Relaxed structures from a DFT study of these cases:
- an O vacancy with 2 N in place of 2 O beside it near the interface of orthorhombic Hf0.5Zr0.5O2(100) on amorphous SiO2
- an O vacancy near the interface of orthorhombic Hf0.5Zr0.5O2(100) on amorphous SiO2

They can include metastable forms and reference structures, such as a clean host or a free molecule. Learned potentials proposed many of the starting structures, and made any amorphous part.

A periodic cell (Hf25N2O171Si37Zr25, charge -1, net moment 1 μB), relaxed in r2SCAN:
260
Lattice="11.3069 0 0 0.0483 11.343 0 0 0 25.8547" pbc="T T T"
O 9.696 8 -0.002
O 11.192 10.281 0.039
O 6.733 1.079 0.165
O 2.882 6.013 0.171
O 4.952 7.657 0.23
O 7.272 8.854 0.241
O 9.311 1.901 0.294
O 0.354 6.795 0.31
O 4.878 4.13 0.403
O 2.453 10.928 0.38
Zr 2.423 1.864 0.964
Zr 9.114 4.143 0.963
Hf 1.098 4.988 0.961
Hf 3.563 9.304 1.06
Zr 11.299 8.618 1.199
Zr 4.65 5.848 1.314
Zr 6.838 10.704 1.284
Hf 5.913 2.797 1.372
Hf 8.234 7.417 1.4
Hf 10.469 0.63 1.454
O 8.805 10.761 1.737
O 4.252 1.615 1.778
O 10.919 3.704 1.836
O 6.606 6.21 1.851
O 1.869 8.458 1.872
O 7.693 3.341 2.439
O 2.03 3.438 2.433
O 5.313 10.108 2.402
O 0.943 1.116 2.478
O 8.902 5.633 2.583
O 9.91 7.95 2.561
O 6.485 1.045 2.743
O 3.206 5.611 2.677
O 4.165 7.938 2.658
O 11.045 10.257 2.689
O 0.7 6.149 2.933
O 7.481 8.707 2.948
O 5.289 4.059 2.999
O 3.01 10.747 3.044
O 9.792 1.636 3.121
Zr 4.599 0.536 3.634
Zr 0.265 2.881 3.638
Zr 2.43 7.361 3.637
Zr 7.067 5.145 3.666
Zr 9.277 9.724 3.736
Hf 7.95 1.839 4.035
Hf 3.43 4.11 4.039
Hf 10.312 6.327 4.029
Hf 5.655 8.62 3.972
Hf 1.258 10.914 4.005
O 3.488 2.017 4.459
O 10.328 4.263 4.517
O 5.822 6.559 4.457
O 1.241 8.822 4.495
O 8.082 11.124 4.51
O 5.063 10.367 5.037
O 0.508 1.321 5.072
O 7.297 3.588 5.07
O 2.753 5.85 5.139
O 9.576 8.123 5.062
O 1.677 3.594 5.226
O 8.475 5.859 5.222
O 6.178 1.327 5.322
O 3.947 8.114 5.261
O 10.717 10.421 5.272
O 4.685 4.285 5.714
O 0.181 6.547 5.722
O 6.967 8.836 5.666
O 2.463 11.113 5.733
O 9.162 2.035 5.774
Zr 2.306 1.844 6.314
Zr 9.109 4.118 6.326
Zr 4.575 6.385 6.304
Zr 0.077 8.671 6.296
Zr 6.856 10.924 6.297
Hf 10.375 0.665 6.649
Hf 8.133 7.458 6.612
Hf 3.645 9.71 6.634
Hf 5.868 2.913 6.676
Hf 1.368 5.175 6.681
O 6.437 6.259 7.097
O 1.935 8.56 7.118
O 8.695 10.846 7.143
O 4.143 1.761 7.177
O 10.959 3.992 7.17
O 0.84 1.178 7.689
O 7.636 3.466 7.73
O 3.154 5.695 7.716
O 9.903 7.99 7.658
O 5.408 10.266 7.663
O 11.06 10.257 7.824
O 6.532 1.197 7.949
O 2.015 3.428 7.907
O 8.795 5.731 7.854
O 4.278 8.016 7.872
O 7.51 8.572 8.327
O 5.242 3.989 8.409
O 0.754 6.29 8.36
O 3.05 10.845 8.377
O 9.774 1.76 8.451
Zr 6.949 5.271 8.931
Zr 2.5 7.493 8.927
Zr 9.214 9.77 8.895
Zr 4.766 0.665 8.959
Zr 0.188 2.937 8.978
Hf 10.225 6.474 9.243
Hf 1.213 10.894 9.207
Hf 3.425 4.129 9.343
Hf 5.7 8.725 9.318
Hf 7.932 1.954 9.371
O 1.196 8.831 9.644
O 5.669 6.628 9.685
O 10.272 4.382 9.814
O 8.174 11.277 9.876
O 3.539 2.013 9.984
O 0.57 1.29 10.312
O 2.724 5.885 10.277
O 9.623 8.215 10.268
O 5.146 10.495 10.254
O 10.674 10.455 10.323
O 7.266 3.757 10.406
O 8.403 6.044 10.42
O 1.597 3.611 10.51
O 6.154 1.505 10.602
O 3.904 8.262 10.56
O 7.008 8.947 10.956
O 4.636 4.337 11.06
O 11.316 6.564 11.066
O 2.248 10.871 11.094
O 9.082 2.236 11.175
Zr 2.272 1.625 11.51
Zr 8.994 4.319 11.503
Zr 4.428 6.471 11.491
Zr 0.168 8.799 11.512
Hf 10.053 0.432 11.713
Zr 6.749 10.981 11.655
Hf 1.214 5.22 11.887
Hf 8.283 7.631 11.898
Hf 5.888 3.072 12.101
O 6.38 6.433 12.168
O 1.878 8.318 12.307
Hf 3.358 9.636 12.401
O 10.786 3.946 12.487
O 8.473 11.068 12.514
O 3.507 0.737 12.935
O 2.977 5.823 12.853
O 9.925 8.337 12.924
O 8.783 5.862 13.024
N 11.122 10.563 12.959
O 6.115 1.274 13.107
N 1.839 3.1 13.128
O 7.42 3.866 13.23
O 4.607 7.777 13.228
O 5.295 10.338 13.151
Si 0.207 2.764 13.317
O 4.482 3.293 13.541
Si 6.107 7.286 13.588
O 7.314 8.313 13.582
Si 4.876 0.464 13.796
O 0.759 5.806 13.8
Si 10.428 9.469 14.044
Si 7.795 5.199 14.155
Si 3.062 3.378 14.308
O 2.78 9.815 14.304
Si 2.242 6.047 14.354
O 6.473 6.06 14.636
O 10.889 2.425 14.734
O 0.323 8.746 14.872
O 2.845 4.763 15.139
Si 1.895 8.867 15.247
O 9.262 9.702 15.172
O 2.501 7.354 15.25
O 4.847 0.669 15.417
O 2.862 2.248 15.473
O 8.67 4.984 15.496
O 0.385 0.205 16.014
Si 11.028 1.661 16.151
Si 4.13 1.811 16.355
O 9.491 7.369 16.421
O 5.059 3.152 16.53
O 9.499 1.458 16.637
Si 9.236 8.968 16.622
Si 9.408 5.786 16.706
O 1.815 9.462 16.783
O 10.812 5.028 17.005
O 0.514 2.632 17.181
Si 0.582 10.425 17.194
O 7.511 3.053 17.297
O 7.804 9.167 17.43
O 10.476 9.633 17.459
Si 6.054 3.575 17.728
O 3.722 1.371 17.875
Si 8.698 2.137 17.857
Si 11.092 3.801 18.039
O 6.123 5.153 18.124
O 8.666 5.576 18.118
O 0.9 11.297 18.532
O 8.043 0.958 18.734
O 9.757 3.081 18.656
Si 7.091 8.915 18.889
O 5.585 2.759 19.045
Si 7.354 5.805 18.993
O 5.475 9.062 19.184
Si 4.29 1.839 19.336
O 0.677 4.313 19.269
O 7.315 7.376 19.289
O 1.264 6.889 19.673
O 7.801 9.941 19.921
Si 8.445 0.051 20.002
Si 0.32 10.939 19.995
O 0.545 9.361 20.129
O 10.072 11.252 20.08
O 4.761 0.539 20.15
Si 1.154 5.41 20.331
O 3.315 2.643 20.377
O 7.476 5.054 20.414
O 3.089 8.707 20.392
Si 1.556 8.212 20.571
Si 4.696 8.786 20.603
O 2.624 5.074 20.884
O 0.975 0.444 21.157
O 5.076 4.377 21.192
O 7.992 0.839 21.314
O 5.201 7.436 21.35
Si 3.57 3.897 21.41
O 0.191 5.489 21.642
Si 4.697 0.158 21.727
Si 6.582 4.61 21.682
O 5.053 9.926 21.704
O 1.112 7.893 22.1
O 7.205 3.239 22.243
O 3.262 0.427 22.358
Si 7.238 1.647 22.452
Si 1.693 0.661 22.572
O 5.75 1.034 22.585
O 6.51 5.759 22.827
Si 0.475 6.578 22.824
Si 5.473 7.009 22.894
O 3.376 3.668 23.01
O 1.394 2.143 23.155
O 4.098 6.66 23.653
O 10.422 6.755 23.675
O 6.177 8.209 23.748
O 1.239 10.931 23.687
O 8.101 1.42 23.804
O 1.631 6.167 23.862
Si 2.511 2.863 24.132
Si 2.833 6.933 24.666
O 3.31 1.743 24.962
O 2.67 8.469 25.145
Si 7.931 1.921 25.304
Si 10.203 6.454 25.272
Si 5.886 8.682 25.251
Si 1.145 11.113 25.276
O 1.876 3.602 25.484
O 10.692 4.808 25.533
O 5.212 10.109 25.624
O 7.438 3.424 25.653
O 0.597 1.239 25.796
O 8.649 5.915 25.814

A periodic cell (Hf25N2O171Si37Zr25, charge +2), relaxed in r2SCAN:
260
Lattice="11.3069 0 0 0.0483 11.343 0 0 0 25.8547" pbc="T T T"
O 11.188 10.234 0.019
O 6.724 1.023 0.184
O 2.856 5.967 0.151
O 4.94 7.621 0.211
O 7.259 8.794 0.24
O 9.301 1.839 0.303
O 0.328 6.724 0.299
O 4.853 4.048 0.417
O 2.443 10.877 0.355
Zr 2.434 1.793 0.92
Zr 9.117 4.068 0.932
Hf 1.084 4.916 0.912
Hf 3.548 9.248 1.022
Zr 11.294 8.557 1.153
Zr 4.642 5.802 1.252
Zr 6.836 10.639 1.266
Hf 10.476 0.558 1.421
Hf 5.913 2.724 1.366
Hf 8.231 7.349 1.37
O 8.807 10.683 1.741
O 4.258 1.528 1.774
O 10.921 3.636 1.823
O 6.595 6.139 1.843
O 1.857 8.397 1.871
O 7.705 3.265 2.437
O 2.042 3.361 2.432
O 5.328 10.039 2.408
O 0.948 1.034 2.456
O 9.918 7.873 2.533
O 8.905 5.558 2.569
O 4.169 7.874 2.638
O 3.243 5.538 2.655
O 11.046 10.18 2.689
O 6.5 0.965 2.761
O 0.72 6.071 2.926
O 5.309 3.95 3.026
O 7.494 8.627 2.957
O 3.015 10.667 3.036
O 9.804 1.558 3.116
Zr 4.601 0.453 3.603
Zr 0.28 2.792 3.594
Zr 7.072 5.059 3.622
Zr 2.429 7.281 3.584
Zr 9.277 9.641 3.696
Hf 5.652 8.544 3.935
Hf 7.97 1.758 4.009
Hf 3.441 4.022 3.99
Hf 10.32 6.249 3.979
Hf 1.263 10.828 3.974
O 3.5 1.929 4.458
O 10.345 4.185 4.508
O 5.834 6.483 4.456
O 1.25 8.736 4.501
O 8.127 11.046 4.55
O 0.521 1.226 5.043
O 9.593 8.036 5.034
O 5.083 10.288 5.039
O 7.32 3.502 5.067
O 2.771 5.76 5.107
O 1.687 3.504 5.219
O 8.48 5.779 5.198
O 3.95 8.035 5.247
O 6.211 1.238 5.348
O 10.726 10.323 5.318
O 4.702 4.194 5.713
O 0.19 6.465 5.717
O 6.983 8.765 5.667
O 2.485 11.025 5.725
O 9.187 1.954 5.782
Zr 4.609 6.29 6.235
Zr 2.318 1.746 6.261
Zr 9.131 4.031 6.258
Zr 0.087 8.566 6.264
Zr 6.885 10.831 6.275
Hf 8.158 7.38 6.548
Hf 10.376 0.567 6.63
Hf 5.894 2.828 6.634
Hf 1.396 5.083 6.613
Hf 3.673 9.629 6.585
O 6.463 6.185 7.097
O 1.94 8.517 7.136
O 4.169 1.678 7.169
O 10.972 3.921 7.16
O 8.681 10.79 7.245
O 0.844 1.068 7.622
O 9.906 7.906 7.628
O 7.659 3.384 7.734
O 3.174 5.609 7.67
O 5.429 10.181 7.681
O 8.821 5.634 7.818
O 4.316 7.927 7.84
O 2.016 3.352 7.908
O 11.013 10.178 7.944
O 6.551 1.116 8.015
O 0.787 6.213 8.349
O 7.545 8.509 8.309
O 5.29 3.927 8.405
O 3.088 10.741 8.389
O 9.777 1.711 8.474
Zr 2.538 7.385 8.836
Zr 4.736 0.611 8.929
Zr 0.194 2.852 8.898
Zr 6.985 5.179 8.872
Zr 9.196 9.699 8.958
Hf 10.24 6.355 9.128
Hf 5.729 8.663 9.229
Hf 1.24 10.761 9.175
Hf 3.479 3.998 9.267
Hf 7.934 1.924 9.357
O 5.739 6.582 9.67
O 1.257 8.712 9.678
O 10.345 4.31 9.823
O 3.56 1.968 9.863
O 0.602 1.166 10.136
O 8.337 11.281 10.118
O 2.754 5.768 10.222
O 9.685 8.08 10.181
O 5.215 10.422 10.339
O 7.303 3.678 10.442
O 8.433 5.952 10.378
O 3.947 8.159 10.52
O 6.176 1.418 10.646
O 1.672 3.467 10.614
O 10.841 10.323 10.626
O 7.178 9.026 10.818
O 4.664 4.276 11.055
O 11.323 6.463 11.108
O 2.449 10.873 11.086
O 9.142 2.204 11.206
Zr 4.514 6.363 11.414
Zr 2.283 1.506 11.517
Zr 9.056 4.313 11.528
Zr 0.19 8.51 11.459
Hf 10.36 0.708 11.627
Zr 6.765 10.974 11.579
Hf 1.32 5.102 11.731
Hf 8.263 7.575 11.745
O 6.424 6.479 12.139
Hf 5.92 3.064 12.162
Hf 3.508 9.503 12.225
O 1.901 8.334 12.29
O 10.863 3.986 12.479
O 2.909 6.019 12.739
O 3.806 1.378 12.846
N 0.587 1.484 12.751
O 9.795 8.488 12.76
O 8.855 5.929 13.005
O 9.342 11.012 12.998
O 5.203 10.515 13.062
O 6.364 1.276 13.181
O 7.478 3.946 13.215
O 4.622 7.783 13.218
O 7.271 8.489 13.377
Si 0.275 2.924 13.513
Si 6.156 7.372 13.545
O 4.658 3.69 13.65
N 1.728 3.947 13.666
Si 4.954 0.646 13.769
Si 9.846 9.719 13.857
O 1.056 5.272 14.013
O 2.782 10.05 14.027
O 0.171 9.651 14.061
Si 7.876 5.271 14.162
Si 2.401 6.294 14.287
Si 3.34 3.856 14.544
O 6.596 6.212 14.614
O 10.736 2.769 14.845
Si 1.61 9.289 14.803
O 1.879 7.66 14.851
O 3.318 5.354 15.22
O 9 9.596 15.2
O 4.789 0.839 15.373
O 2.947 2.629 15.516
O 8.725 5.051 15.506
O 0.174 0.408 15.934
Si 10.869 1.869 16.18
Si 4.155 1.975 16.385
O 9.597 7.4 16.424
O 1.494 9.623 16.381
O 5.109 3.292 16.57
O 9.364 1.637 16.689
Si 9.136 8.938 16.68
Si 9.411 5.83 16.773
O 10.795 5.075 17.121
Si 0.405 10.594 17.07
O 0.463 2.683 17.245
O 7.505 3.267 17.436
O 10.333 9.776 17.384
O 7.721 9.036 17.486
Si 6.026 3.721 17.84
O 3.698 1.475 17.853
Si 8.637 2.279 17.975
Si 11.088 3.842 18.149
O 8.589 5.717 18.132
O 6.051 5.291 18.256
O 0.89 11.299 18.439
O 7.955 1.077 18.788
O 9.744 3.16 18.78
Si 7.041 8.907 18.983
O 5.535 2.821 19.08
Si 7.334 5.878 19.108
O 5.42 9.018 19.197
O 0.762 4.3 19.315
Si 4.25 1.883 19.352
O 7.338 7.423 19.523
O 1.27 6.893 19.671
O 7.742 10.026 19.904
Si 0.298 10.939 19.913
O 10.056 11.295 19.935
Si 8.428 0.111 19.991
O 0.489 9.356 20.035
O 4.715 0.548 20.108
O 3.276 2.67 20.396
Si 1.201 5.426 20.36
O 3.028 8.752 20.417
O 7.501 5.01 20.452
Si 1.497 8.234 20.557
Si 4.634 8.774 20.62
O 2.673 5.13 20.927
O 0.963 0.404 21.101
O 5.101 4.329 21.249
O 8.075 0.856 21.351
Si 3.575 3.91 21.438
O 5.115 7.414 21.36
O 0.197 5.482 21.634
Si 4.684 0.158 21.689
Si 6.606 4.584 21.731
O 5.044 9.928 21.684
O 1.016 7.928 22.08
O 3.251 0.425 22.328
O 7.243 3.232 22.318
Si 1.675 0.625 22.522
O 5.753 1.037 22.523
Si 7.252 1.633 22.461
O 6.516 5.767 22.838
Si 0.433 6.587 22.802
Si 5.449 6.988 22.887
O 3.35 3.659 23.029
O 1.371 2.097 23.129
O 1.232 10.889 23.646
O 4.094 6.617 23.675
O 10.38 6.709 23.659
O 6.15 8.205 23.725
O 8.08 1.338 23.823
O 1.598 6.182 23.836
Si 2.489 2.809 24.103
Si 2.811 6.898 24.647
O 3.296 1.689 24.936
Si 10.18 6.391 25.246
O 2.644 8.43 25.152
Si 5.877 8.648 25.232
Si 1.139 11.064 25.232
Si 7.92 1.857 25.307
O 1.862 3.538 25.47
O 10.677 4.739 25.506
O 5.208 10.071 25.634
O 7.425 3.36 25.66
O 0.591 1.185 25.777
O 8.635 5.849 25.805
O 9.678 7.942 25.834

A periodic cell (Hf25N2O171Si37Zr25, charge +1, net moment 1 μB), relaxed in r2SCAN:
260
Lattice="11.3069 0 0 0.0483 11.343 0 0 0 25.8547" pbc="T T T"
O 11.187 10.251 0.033
O 2.852 5.988 0.149
O 6.73 1.024 0.172
O 4.934 7.637 0.217
O 7.253 8.815 0.241
O 9.302 1.834 0.271
O 0.324 6.748 0.305
O 4.862 4.068 0.407
O 2.441 10.902 0.374
Zr 2.427 1.814 0.934
Zr 9.111 4.079 0.922
Hf 1.079 4.938 0.924
Hf 3.544 9.274 1.05
Zr 11.284 8.576 1.172
Zr 4.636 5.814 1.259
Zr 6.835 10.654 1.285
Hf 10.467 0.578 1.434
Hf 5.913 2.733 1.356
Hf 8.221 7.365 1.377
O 8.804 10.703 1.746
O 4.254 1.547 1.78
O 10.915 3.64 1.815
O 6.589 6.155 1.839
O 1.848 8.417 1.877
O 7.698 3.276 2.423
O 2.034 3.376 2.426
O 5.314 10.058 2.42
O 0.94 1.05 2.474
O 9.905 7.888 2.541
O 3.228 5.553 2.65
O 8.899 5.568 2.554
O 4.156 7.89 2.642
O 11.035 10.2 2.706
O 6.494 0.981 2.761
O 0.709 6.082 2.916
O 7.481 8.654 2.948
O 5.3 3.966 3.01
O 9.793 1.575 3.12
O 3.004 10.686 3.056
Zr 4.596 0.472 3.62
Zr 0.271 2.805 3.606
Zr 7.066 5.067 3.619
Zr 2.419 7.302 3.597
Zr 9.269 9.655 3.716
Hf 5.641 8.563 3.947
Hf 7.963 1.767 4.025
Hf 3.435 4.037 3.99
Hf 10.309 6.26 3.982
Hf 1.25 10.848 4.003
O 5.824 6.497 4.441
O 3.493 1.944 4.47
O 10.329 4.192 4.5
O 1.236 8.758 4.5
O 8.11 11.058 4.556
O 9.581 8.048 5.03
O 0.508 1.248 5.079
O 7.307 3.508 5.06
O 2.768 5.775 5.099
O 5.066 10.309 5.055
O 1.675 3.523 5.194
O 8.47 5.782 5.174
O 3.939 8.056 5.244
O 10.714 10.34 5.345
O 6.199 1.247 5.352
O 4.687 4.198 5.707
O 0.187 6.485 5.694
O 6.97 8.782 5.651
O 2.464 11.043 5.749
O 9.175 1.95 5.796
Zr 4.6 6.307 6.235
Zr 2.306 1.773 6.282
Zr 9.114 4.034 6.263
Zr 0.081 8.585 6.287
Zr 6.868 10.844 6.293
Hf 8.142 7.38 6.533
Hf 1.394 5.103 6.604
Hf 3.655 9.652 6.607
Hf 10.367 0.574 6.696
Hf 5.866 2.832 6.652
O 10.963 3.951 7.15
O 6.445 6.181 7.069
O 1.939 8.52 7.122
O 4.159 1.658 7.186
O 8.664 10.788 7.266
O 9.893 7.912 7.609
O 0.848 1.091 7.691
O 7.638 3.384 7.727
O 3.173 5.627 7.666
O 5.42 10.191 7.706
O 2.027 3.37 7.85
O 8.791 5.636 7.78
O 4.315 7.938 7.822
O 6.532 1.113 8.03
O 11.013 10.198 7.992
O 0.79 6.238 8.304
O 7.525 8.48 8.256
O 5.268 3.931 8.398
O 3.073 10.734 8.426
O 9.759 1.713 8.497
Zr 2.543 7.413 8.845
Zr 0.196 2.883 8.908
Zr 6.966 5.188 8.874
Zr 4.723 0.609 8.979
Zr 9.154 9.662 8.968
Hf 10.242 6.321 9.093
Hf 5.717 8.65 9.225
Hf 3.449 4.056 9.26
Hf 1.24 10.817 9.279
Hf 7.896 1.964 9.381
O 5.722 6.586 9.652
O 1.307 8.757 9.696
O 10.239 4.28 9.771
O 3.535 2.004 9.866
O 9.704 8.05 10.143
O 2.767 5.818 10.229
O 8.43 11.327 10.181
O 0.533 1.245 10.255
O 7.249 3.707 10.43
O 8.413 5.963 10.355
O 5.21 10.382 10.389
O 1.613 3.537 10.459
O 3.943 8.183 10.492
O 6.169 1.369 10.635
O 10.857 10.259 10.638
O 7.311 9.093 10.668
O 0.042 6.432 10.937
O 4.622 4.286 11.07
O 2.491 11.036 11.131
O 9.039 2.235 11.231
Zr 4.476 6.406 11.449
Hf 10.155 0.61 11.508
Zr 9.021 4.314 11.525
Zr 0.217 8.409 11.462
Zr 2.34 1.751 11.567
Zr 6.765 10.947 11.605
Hf 8.292 7.599 11.687
Hf 1.344 5.155 11.814
O 6.431 6.592 12.1
Hf 3.498 9.607 12.217
Hf 5.823 3.092 12.251
O 1.935 8.395 12.287
O 10.874 3.927 12.407
N 0.397 1.352 12.712
O 4.067 1.543 12.723
O 9.825 8.489 12.737
O 2.976 6.016 12.796
O 8.858 5.974 12.969
O 9.367 10.984 13.036
N 2.005 3.436 13.117
O 4.643 7.922 13.147
O 5.21 10.586 13.085
O 6.51 1.288 13.203
O 7.42 4.045 13.226
O 7.255 8.682 13.212
Si 0.401 2.937 13.402
Si 6.173 7.535 13.47
O 0.682 6.035 13.574
O 4.689 3.825 13.745
Si 5.068 0.726 13.768
Si 9.885 9.68 13.876
O 2.745 10.2 13.999
Si 7.86 5.374 14.139
Si 2.112 6.362 14.219
O 0.182 9.596 14.175
Si 3.171 3.798 14.348
O 6.657 6.426 14.575
O 11.076 2.88 14.846
Si 1.685 9.338 14.848
O 2.162 7.783 14.938
O 2.762 5.183 15.13
O 8.977 9.533 15.184
O 4.85 0.937 15.359
O 2.924 2.608 15.445
O 8.688 5.126 15.498
O 0.206 0.467 15.929
Si 10.997 1.964 16.163
Si 4.138 2.064 16.346
O 1.559 9.718 16.427
O 9.434 1.85 16.537
O 9.641 7.418 16.501
O 5.072 3.378 16.603
Si 9.155 8.953 16.686
Si 9.411 5.843 16.779
O 10.78 5.053 17.11
Si 0.422 10.656 17.07
O 0.534 2.702 17.321
O 7.492 3.273 17.429
O 10.341 9.838 17.352
O 7.743 9.065 17.499
O 3.69 1.533 17.82
Si 8.678 2.309 17.884
Si 6.022 3.741 17.857
O 8.598 5.712 18.148
Si 11.095 3.858 18.172
O 6.064 5.303 18.305
O 0.782 0.039 18.456
O 8.089 1.006 18.619
O 9.748 3.155 18.776
Si 7.05 8.932 18.984
O 5.559 2.811 19.093
Si 7.354 5.9 19.132
O 5.426 9.02 19.187
Si 4.239 1.908 19.324
O 0.732 4.338 19.355
O 7.368 7.453 19.531
O 1.281 6.918 19.683
Si 8.427 0.15 19.945
O 7.706 10.08 19.909
Si 0.29 10.967 19.931
O 0.52 9.386 19.997
O 4.657 0.554 20.079
O 10.043 11.265 20.058
O 3.287 2.708 20.386
Si 1.196 5.46 20.384
O 3.038 8.775 20.428
O 7.522 5.055 20.494
Si 1.506 8.265 20.556
Si 4.644 8.796 20.613
O 2.663 5.153 20.955
O 0.976 0.419 21.115
O 8.002 1.024 21.211
O 5.103 4.377 21.247
Si 3.583 3.935 21.44
O 5.124 7.441 21.362
Si 4.672 0.182 21.663
O 0.186 5.532 21.652
O 5.061 9.958 21.666
Si 6.601 4.635 21.755
O 1 7.981 22.077
O 3.253 0.429 22.342
Si 7.231 1.688 22.427
O 7.218 3.292 22.378
Si 1.68 0.642 22.538
O 5.738 1.078 22.482
Si 0.425 6.642 22.812
O 6.505 5.813 22.864
Si 5.439 7.033 22.897
O 3.367 3.669 23.031
O 1.382 2.118 23.138
O 4.08 6.659 23.673
O 10.372 6.755 23.67
O 6.13 8.255 23.73
O 1.231 10.911 23.663
O 8.062 1.335 23.78
O 1.592 6.234 23.837
Si 2.5 2.83 24.113
Si 2.805 6.935 24.659
O 3.302 1.71 24.948
O 2.642 8.464 25.166
Si 5.865 8.674 25.246
Si 7.92 1.854 25.277
Si 10.175 6.416 25.254
Si 1.138 11.083 25.251
O 1.865 3.562 25.472
O 10.677 4.764 25.505
O 7.431 3.36 25.636
O 5.196 10.094 25.655
O 0.591 1.205 25.789
O 8.63 5.867 25.8
O 9.671 7.964 25.847
